{"formula": "Co₂CeAs₂", "sg": "I4/mmm, no. 139", "xc": "r2SCAN", "crystal density [g/cm^3]": 8.17, "formation energy with respect to competing phases [meV atom⁻¹]": 41, "cohesive energy (E_coh) [eV atom⁻¹]": 4.58, "density of states at the Fermi level [per eV per atom]": 0.62}
{"formula": "CdCa₂As₂", "sg": "Cmc2₁, no. 36", "xc": "r2SCAN", "crystal density [g/cm^3]": 4.46, "formation energy with respect to competing phases [meV atom⁻¹]": -54, "cohesive energy (E_coh) [eV atom⁻¹]": 3.32}
{"formula": "As", "sg": "Pm-3m", "xc": "r2SCAN", "crystal density [g/cm^3]": 6.28, "formation energy with respect to competing phases [meV atom⁻¹]": 166, "cohesive energy (E_coh) [eV atom⁻¹]": 2.71, "density of states at the Fermi level [per eV per atom]": 0.39, "measured": "As (R-3m): cohesive energy 301.8 kJ/mol, or 3.128 eV per atom (enthalpy of atomisation); As (grey, R-3m): density 5.73 g/cm³ (293 K)"}
{"formula": "CmS", "sg": "Fm-3m, no. 225", "xc": "r2SCAN", "crystal density [g/cm^3]": 10.40, "formation energy with respect to competing phases [meV atom⁻¹]": -99, "cohesive energy (E_coh) [eV atom⁻¹]": 5.51, "density of states at the Fermi level [per eV per atom]": 0.48}
{"formula": "TlBiP₂O₈", "sg": "C2/m, no. 12", "xc": "r2SCAN+rVV10", "crystal density [g/cm^3]": 6.24, "formation energy with respect to competing phases [meV atom⁻¹]": 37, "cohesive energy (E_coh) [eV atom⁻¹]": 4.84}
{"formula": "Hg₃Na₂S₄", "sg": "Pbca, no. 61", "xc": "r2SCAN", "crystal density [g/cm^3]": 5.96, "formation energy with respect to competing phases [meV atom⁻¹]": -1, "cohesive energy (E_coh) [eV atom⁻¹]": 2.33}
{"formula": "ZrRh₂Te₄", "sg": "C2/m, no. 12", "xc": "r2SCAN+rVV10", "crystal density [g/cm^3]": 7.83, "formation energy with respect to competing phases [meV atom⁻¹]": 77, "cohesive energy (E_coh) [eV atom⁻¹]": 4.57, "density of states at the Fermi level [per eV per atom]": 0.61}
{"formula": "Bi₂CeCaO₆", "sg": "P2/m, no. 10", "xc": "r2SCAN", "crystal density [g/cm^3]": 6.89, "formation energy with respect to competing phases [meV atom⁻¹]": 56, "cohesive energy (E_coh) [eV atom⁻¹]": 5.14}
{"formula": "Hg₂Cs₃F₇", "sg": "I4/mmm, no. 139", "xc": "r2SCAN", "crystal density [g/cm^3]": 6.14, "formation energy with respect to competing phases [meV atom⁻¹]": 0, "cohesive energy (E_coh) [eV atom⁻¹]": 3.07}
{"formula": "CaMgSiS4", "sg": "Pnma", "xc": "r2SCAN", "crystal density [g/cm^3]": 2.32, "formation energy with respect to competing phases [meV atom⁻¹]": -5, "cohesive energy (E_coh) [eV atom⁻¹]": 4.45}
{"formula": "Yb2OsIr", "sg": "Fm-3m", "xc": "r2SCAN+rVV10", "crystal density [g/cm^3]": 16.41, "formation energy with respect to competing phases [meV atom⁻¹]": 290, "cohesive energy (E_coh) [eV atom⁻¹]": 5.37, "density of states at the Fermi level [per eV per atom]": 1.41}
{"formula": "ZnCuNi₃La", "sg": "P2/m, no. 10", "xc": "r2SCAN", "crystal density [g/cm^3]": 8.32, "formation energy with respect to competing phases [meV atom⁻¹]": 4, "cohesive energy (E_coh) [eV atom⁻¹]": 4.16, "density of states at the Fermi level [per eV per atom]": 0.33}
{"formula": "Ir₂BaGeSi", "sg": "I4mm, no. 107", "xc": "r2SCAN", "crystal density [g/cm^3]": 9.89, "formation energy with respect to competing phases [meV atom⁻¹]": 22, "cohesive energy (E_coh) [eV atom⁻¹]": 5.77, "density of states at the Fermi level [per eV per atom]": 0.20}
{"formula": "Li2PO2N", "sg": "Aem2", "xc": "r2SCAN", "crystal density [g/cm^3]": 2.58, "formation energy with respect to competing phases [meV atom⁻¹]": 17, "cohesive energy (E_coh) [eV atom⁻¹]": 4.87}
{"formula": "MgCd3Cl8", "sg": "R-3m", "xc": "r2SCAN+rVV10", "crystal density [g/cm^3]": 3.70, "formation energy with respect to competing phases [meV atom⁻¹]": 7, "cohesive energy (E_coh) [eV atom⁻¹]": 2.98}
{"formula": "RbLaPt4", "sg": "F-43m", "xc": "r2SCAN+rVV10", "crystal density [g/cm^3]": 14.04, "formation energy with respect to competing phases [meV atom⁻¹]": 40, "cohesive energy (E_coh) [eV atom⁻¹]": 5.62, "density of states at the Fermi level [per eV per atom]": 0.66}
{"formula": "CuH", "sg": "P63mc", "xc": "r2SCAN+rVV10", "crystal density [g/cm^3]": 6.89, "formation energy with respect to competing phases [meV atom⁻¹]": 114, "cohesive energy (E_coh) [eV atom⁻¹]": 3.12, "measured": "density 6.38 g/cm³ (298 K)"}
{"formula": "SrIF", "sg": "Pnma, no. 62", "xc": "r2SCAN", "crystal density [g/cm^3]": 4.58, "formation energy with respect to competing phases [meV atom⁻¹]": 46, "cohesive energy (E_coh) [eV atom⁻¹]": 4.41}
{"formula": "CrFeF₄", "sg": "C2/m, no. 12", "xc": "r2SCAN", "crystal density [g/cm^3]": 4.10, "formation energy with respect to competing phases [meV atom⁻¹]": 125, "cohesive energy (E_coh) [eV atom⁻¹]": 4.48}
{"formula": "PbSb2O6-type CaSb₂O₆", "sg": "P-31m, no. 162", "xc": "r2SCAN", "crystal density [g/cm^3]": 5.24, "formation energy with respect to competing phases [meV atom⁻¹]": -78, "cohesive energy (E_coh) [eV atom⁻¹]": 4.76}
{"formula": "InSrSiH", "sg": "P-3m1, no. 164", "xc": "r2SCAN+rVV10", "crystal density [g/cm^3]": 4.53, "formation energy with respect to competing phases [meV atom⁻¹]": 73, "cohesive energy (E_coh) [eV atom⁻¹]": 3.35}
{"formula": "Y₃S₇", "sg": "Im-3m, no. 229", "xc": "r2SCAN", "crystal density [g/cm^3]": 3.88, "formation energy with respect to competing phases [meV atom⁻¹]": 406, "cohesive energy (E_coh) [eV atom⁻¹]": 4.70, "density of states at the Fermi level [per eV per atom]": 0.39}
{"formula": "AcN", "sg": "Fm-3m, no. 225", "xc": "r2SCAN", "crystal density [g/cm^3]": 9.44, "formation energy with respect to competing phases [meV atom⁻¹]": 5, "cohesive energy (E_coh) [eV atom⁻¹]": 5.44, "density of states at the Fermi level [per eV per atom]": 0.03}
{"formula": "RhAl₂GaO₆", "sg": "R-3, no. 148", "xc": "r2SCAN", "crystal density [g/cm^3]": 5.75, "cohesive energy (E_coh) [eV atom⁻¹]": 5.61}
{"formula": "ScSBr", "sg": "F-43m, no. 216", "xc": "PBEsol", "crystal density [g/cm^3]": 3.40}
{"formula": "LaTeBr", "sg": "Pnma, no. 62", "xc": "r2SCAN", "crystal density [g/cm^3]": 6.23, "formation energy with respect to competing phases [meV atom⁻¹]": 8, "cohesive energy (E_coh) [eV atom⁻¹]": 4.58}
{"formula": "TaLiN₂", "sg": "I4₁/amd, no. 141", "xc": "r2SCAN", "crystal density [g/cm^3]": 8.92, "formation energy with respect to competing phases [meV atom⁻¹]": -92, "cohesive energy (E_coh) [eV atom⁻¹]": 6.05}
{"formula": "Ga₂Ti₄C₃", "sg": "R-3m, no. 166", "xc": "r2SCAN", "crystal density [g/cm^3]": 5.30, "formation energy with respect to competing phases [meV atom⁻¹]": 21, "cohesive energy (E_coh) [eV atom⁻¹]": 6.07, "density of states at the Fermi level [per eV per atom]": 0.37}
{"formula": "GaAgTeS", "sg": "I2₁2₁2₁, no. 24", "xc": "r2SCAN+rVV10", "crystal density [g/cm^3]": 5.55, "cohesive energy (E_coh) [eV atom⁻¹]": 3.37}
{"formula": "ScBaSi", "sg": "P4/nmm, no. 129", "xc": "r2SCAN+rVV10", "crystal density [g/cm^3]": 4.03, "formation energy with respect to competing phases [meV atom⁻¹]": 47, "cohesive energy (E_coh) [eV atom⁻¹]": 4.33, "density of states at the Fermi level [per eV per atom]": 0.44}
{"formula": "B19 TiAu", "sg": "Pmma", "xc": "r2SCAN+rVV10", "crystal density [g/cm^3]": 12.21, "formation energy with respect to competing phases [meV atom⁻¹]": -20, "cohesive energy (E_coh) [eV atom⁻¹]": 4.84, "density of states at the Fermi level [per eV per atom]": 0.76}
{"formula": "CuErCa₂H₂", "sg": "P4mm, no. 99", "xc": "r2SCAN", "crystal density [g/cm^3]": 4.36, "density of states at the Fermi level [per eV per atom]": 0.385}